Computed values

When Mg on Al's site in rhombohedral LaAlO3 (R-3c) (net spin 2 μB at charge +1 and 1 μB at charge 0) is calculated with DD-r²SCAN (remark: such values missed their lab check), the vertical emission energy for radiative electron capture at charge state +1 is 4.19 eV and the vertical valence-band-to-defect transition energy, initial charge +1 is 2.06 eV.